Computed values

[r²SCAN] SmNi2Sn2 (space group P21/m) (remark: 4f moments left out): net magnetic moment μ = 0.00 μ_B/atom